Calculated properties

Calculations on a (110) film of AlCu (about 14 Å thick) with DFT (LDA) (remark: doubtful) yield a D(E) averaged from about 0.2 eV below to about 0.2 eV above E_F of 0.349 states/eV per atom. With DFT (PBEsol), we obtain for ZnSiSb2 (space group R3m) a D(E) averaged from about 0.2 eV below to about 0.2 eV above E_F of 0.207 states/eV per atom and a mean Fermi velocity ⟨v_F⟩ of 4.944 10⁵ m/s. Calculations on the (010) facet of W2MoN3 (space group Cm) (7.2 Å thick film) with DFT (PBE) yield a D(E) averaged from about 0.2 eV below to about 0.2 eV above E_F of 0.615 states/eV per atom. With DFT (r2SCAN), we obtain for CuAl3 (space group Pm-3m) a D(E) averaged from about 0.2 eV below to about 0.2 eV above E_F of 0.341 states/eV per atom and a mean Fermi velocity ⟨v_F⟩ of 13.27 10⁵ m/s. Calculations on a sheet of TaWMoS6 (space group Cm) (2 layers) with rVV10 yield a D(E) averaged from about 0.2 eV below to about 0.2 eV above E_F of 0.333 states/eV per atom. With DFT (PBE), we obtain for the (110) facet of NaCl-type scandium monosulfide (3.6 Å thick film) a D(E) averaged from about 0.2 eV below to about 0.2 eV above E_F of 1.035 states/eV per atom. Calculations on the (001) facet of molybdenum (space group Im-3m) (11.0 Å thick film) with DFT (PBE) yield a D(E) averaged from about 0.2 eV below to about 0.2 eV above E_F of 0.964 states/eV per atom. Calculations on the (11-20) facet of TaNbN (space group P3m1) (6.2 Å thick film) with r2SCAN+SOC yield a D(E) averaged from about 0.2 eV below to about 0.2 eV above E_F of 0.638 states/eV per atom. Calculations on RhPtAl2 (space group P4/mmm) with DFT (PBEsol) yield a D(E) averaged from about 0.2 eV below to about 0.2 eV above E_F of 0.411 states/eV per atom and a mean Fermi velocity ⟨v_F⟩ of 6.018 10⁵ m/s. With DFT (PBEsol), we obtain for the (111) facet of γ′-NbCo3 (10.3 Å thick film) a D(E) averaged from about 0.2 eV below to about 0.2 eV above E_F of 1.424 states/eV per atom. Calculations on the (010) facet of TiTaSi2 (space group Immm) (9.1 Å thick film) with DFT (PBE) yield a D(E) averaged from about 0.2 eV below to about 0.2 eV above E_F of 0.638 states/eV per atom. With DFT (PBEsol), we obtain for the (100) facet of Au3CuSn4 (space group C2/m) (5.4 Å thick film) a D(E) averaged from about 0.2 eV below to about 0.2 eV above E_F of 0.482 states/eV per atom.